Calculated properties

r²SCAN run on CaMg3Pd4 [P4/mmm] finished: mean interband ε2 from 800 to 2500 nm = 38
r²SCAN run on HfZrPd2Cu2Al2 [P-4m2] finished: mean interband ε2 from 800 to 2500 nm = 28
r²SCAN run on CuGe₂LaMg [#119] finished: mean interband ε2 from 800 to 2500 nm = 21
r²SCAN run on GaIr₂Nb [#139] finished: mean interband ε2 from 800 to 2500 nm = 28
r²SCAN run on AlSiZr₄ [#97] finished: mean interband ε2 from 800 to 2500 nm = 34
r²SCAN run on Ag₄Bi₂Sr [#166] finished: mean interband ε2 from 800 to 2500 nm = 13
r²SCAN run on Ba2Ag3InSn4 [P-4m2] finished: mean interband ε2 from 800 to 2500 nm = 19
r²SCAN run on C₂ScTe₂Zr₃ [#156] finished: mean interband ε2 from 800 to 2500 nm = 27
r²SCAN run on Mg₃Rh₃Sb [#166] finished: mean interband ε2 from 800 to 2500 nm = 31
r²SCAN run on AuPd₉Sb₂ [#123] finished: mean interband ε2 from 800 to 2500 nm = 60
r²SCAN run on Co₂Ga₃Hf [#191] finished: mean interband ε2 from 800 to 2500 nm = 33
r²SCAN run on AuFe₂Pt [#47] finished: mean interband ε2 from 800 to 2500 nm = 24
r²SCAN run on Hf₃IrNi₂ [#65] finished: mean interband ε2 from 800 to 2500 nm = 34
r²SCAN run on Ga₆LaPt [#123] finished: mean interband ε2 from 800 to 2500 nm = 38
r²SCAN run on GaTi₂Zr [#10] finished: mean interband ε2 from 800 to 2500 nm = 41
r²SCAN run on La3Ag2Zn2Si4 [Immm] finished: mean interband ε2 from 800 to 2500 nm = 24